Simulation summary

PBEsol on HSE06 geometries predicts that Zn on Al's site next to Zn on Al's site in wurtzite AlN (space group P63mc) (charge +1, spin 3/2, about Cs symmetry, nucleus: Al with 4 N at 1.87 to 1.91 Å, 1.91 Å from the atom with the most spin, mean of 2 alike, the lower in isotropic coupling's size of 2 such) has a ²⁷Al nuclear quadrupole coupling constant (NQCC) of 4.06 MHz and an integrated spin magnetization in the atom's Voronoi volume of 0.001 electrons.
r2SCAN on HSE06 geometries gives an Os-for-Al substitution (Os(Al)) in alpha-Al2O3 (charge -2, spin 1/2, about C1 symmetry, nucleus: Al with 6 O at 1.79 to 2.15 Å, 2.59 Å from the atom with the most spin) (remark: this charge is never the stable one) a ²⁷Al nuclear quadrupole coupling constant (NQCC) of -3.21 MHz and an integrated spin magnetization in the atom's Voronoi volume of 0.025 electrons.